Calculated properties

amorphous HfO2 with 6.7 OH per nm², Hf atom (in Cl3Hf; bonded to 3 Cl, and to 2 O of the surface) of the adsorbed product of the step O-H* + HfCl4 → O-HfCl3* + HCl, coverage 0.84 per nm² / PBEsol ΔSCF on r2SCAN+rVV10 geometries (remark: not checked against measurements; one small patch, and a learned potential made the glass; the product may have lower forms; less sure for a transition metal in a compound) / ΔBE(Hf 4f7/2) vs. gas-phase HfCl4 (reference Hf bonded to 4 Cl): -3.06 eV